First-principles data

Formula & Case & Theory & Remark & Δ$_r$E for separately adsorbed species [eV] \\
\hline
reaction Mo(C6H6)* → Mo(cyclo[CCHCHCHCHCH])* + H* on Mo/N-terminated β-Mo2N(001) & - & r²SCAN+rVV10//rev-vdW-DF2 & this method puts whole depositions too far uphill & 0.06 \\
surface reaction Ru(acac)(CO)$_2$(ads) → Ru(CO)$_2$(ads) + acac(ads) on Ru(10-11) & acac: acetylacetonate & r²SCAN+rVV10//rev-vdW-DF2 & this method puts whole depositions too far uphill & -0.71 \\
reaction Ni(CO)* → Ni* + CO* on Ni/Si-terminated NiSi(111) precovered with 13.0 Si per nm² & 1.16 nm² cell & r²SCAN+rVV10//rev-vdW-DF2 & this method puts whole depositions too far uphill & 1.12 \\
conversion of adsorbed CCHCHCHCCHCH$_2$CO and adsorbed oxygen into adsorbed CCHCHCHCCCH$_2$CO and adsorbed OH on Rh(211) & - & RPBE//rev-vdW-DF2 & not checked against measurements & -0.15 \\
elementary step cyclo[CCCHCHCHCH]* + O* -> cyclo[CCCCHCHCH]* + OH* on the Ir(111) surface & - & rev-vdW-DF2 & not checked against measurements & 0.89 \\
conversion of adsorbed CCH$_2$CH$_2$CH(O)CHC and adsorbed oxygen into adsorbed CCHCH$_2$CH(O)CHC and adsorbed OH on W(110) & - & RPBE//rev-vdW-DF2 & not checked against measurements & 1.05 \\
dissociation of adsorbed SiH$_3$SiHSiH$_3$ into adsorbed SiH$_3$SiH and SiH$_3$ on the Si-terminated TaSi$_2$(10-12) surface & - & rev-vdW-DF2 & not checked against measurements; an adsorbate has partly split & -0.79 \\
elementary step CCHCHCCCHO* + * → CCHCHCCCO* + H* on Mo(111) & - & RPBE//rev-vdW-DF2 & not checked against measurements & -0.32 \\